DFT results

crystal, space group, theory, remark, formation energy from the elements [eV/atom]
Hf6VAs2, "P-62m, hexagonal", HSE06, doubtful: it includes the strain energy of another functional's geometry, -0.6
Ga2Te5, "Cmc21, orthorhombic", rev-vdW-DF2, -, -0.2
ScSbSe2S, Pm, rVV10, -, -1.0
WIrRhAl, "I4/mmm, tetragonal", PET-MAD-S 1.6 (machine-learned potential), -, -0.6